Calculated properties

crystal & system & method & remark & V/N$_{cation}$ [Å³] & mean polar shift of the anions from ideal fluorite positions [angstrom] \\
\hline
polar orthorhombic (Pca21) HfO2 with Nd on 18.8% of the cation sites and compensating vacancies on 4.69% of the O sites & stress-free, one quasi-random Hf26Nd6O61 cell & r2SCAN+rVV10 & the polar phase is strongly distorted & 34.81 & 0.198 \\